Computed values

Calculations on Ti2CS2 (space group I4/mmm) (at a pressure of 4 GPa) with PBE (remark: doubtful) yield a density of states within about 0.2 eV of the Fermi level of 0.279 states/eV per atom. Calculations on Ge2As2Te5 (space group P-3m1) (at 2 GPa) with GW (G₀W₀@PBE) yield a theoretical smallest direct gap of 0.203 eV. Calculations on Sr3GeS (space group P3m1) (biaxially strained by +3% in the (0001) plane) with PBEsol yield an energy relative to the unstrained cell of 9.228 meV/atom and a mean in-plane stress, positive in tension of 1.638 GPa. With r²SCAN, we obtain for YSc3AlN5 (space group Cm) a theoretical band gap of 0.66 eV. With PBEsol, we obtain for YInN2 (space group Cmmm) a lowest optical phonon at the zone centre (negative if imaginary) of 103.8 cm⁻¹. With CHGNet 0.3.0 (machine-learned potential), we obtain for Ca2Mn2N (space group P4/mmm) (+1% biaxial strain in the (001) plane) a volume of 19.6 Å³/atom. Calculations on HfZr2N3 (space group P-6m2) (+1% biaxial strain in (0001), no Poisson relaxation) with RPBE yield a density of states within about 0.4 eV of the Fermi level of 0.249 states/eV per atom. Calculations on B2AsSb (space group P3m1) (biaxially strained by -0.8% in the (0001) plane) with PBE yield an energy relative to the unstrained cell of 2.142 meV/atom and a mean in-plane stress, positive in tension of -2.487 GPa. Calculations on 4H-carborundum (biaxially strained by +1% in the (10-10) plane) with SCAN yield an energy relative to the unstrained cell of 3.735 meV/atom and a mean in-plane stress, positive in tension of 5.567 GPa. Calculations on YLuO3 (space group P3m1) (-1% biaxial strain in the (0001) plane) with SCAN (remark: doubtful) yield an electron effective mass of 0.52 m_e. With PBEsol, we obtain for ordered Zr0.5Hf0.5SnO4 (space group I-4) (remark: doubtful: it includes the strain energy of another functional's geometry) a formation energy of -2.58 eV/atom. In experiments on C (diamond, Fd-3m), the static permittivity is 5.5 (undoped). Calculations on 4H diamond (C) (space group P63/mmc) (-0.8% uniaxial strain along [0001]) with PBEsol yield a static dielectric constant of 5.8.